First-principles data

* *Al(CH3)3 decomposition to *Al(CH3)2 + *CH3 over the Al-terminated (001) facet of θ-phase CuAl2 with acetylacetonate (acac) preadsorbed at 2.2 nm⁻², 1.83 nm² cell, acac: acetylacetonate: RPBE//rev-vdW-DF2 (remark: the surface itself rearranges; the layer rearranges into a higher form than its reference, and a lower one may exist; the layer has a lower arrangement that the search missed; the barrier may be too low, as DFT didn't follow the whole path; getting through the layer probably has a higher barrier) reverse barrier height, Eb,rev, from products at infinite separation on the surface 0.88 eV